CH7Ga3O (space group P-1)
functional: r²SCAN+D3(BJ)
static dielectric constant: 4.5

Sr2SeI2 (space group R-3m)
functional: PBEsol+D3(BJ)
static dielectric constant: 7.4

Al6SbAs5 (space group R3)
functional: PBEsol
static dielectric constant: 12.0

KSrCO3F (space group P-6m2), biaxially strained by -2% in the (0001) plane
functional: PBEsol
static dielectric constant: 9.8

HfZr2TiO8 (space group C222), biaxially strained by +1.5% in the (010) plane
functional: PBEsol
static dielectric constant: 28.1

RbBiSTe (space group R3m)
functional: PBEsol
static dielectric constant: 31.3

BaSbO3 (space group C2/m)
functional: PBEsol
static dielectric constant: 38.8

Zn3SeTe2 (space group I-4m2)
functional: PBEsol
remark: doubtful
static dielectric constant: 11.5

SbGaO2S (space group P4mm)
functional: PBEsol
static dielectric constant: 87.8

AlPO2Se2 (space group P1)
functional: PBEsol
static dielectric constant: 6.9

BaPbHgO2Cl2 (space group Cm)
functional: PBEsol
static dielectric constant: 16.8

Ag3TlZrS4 (space group P-43m)
functional: PBEsol
static dielectric constant: 8.5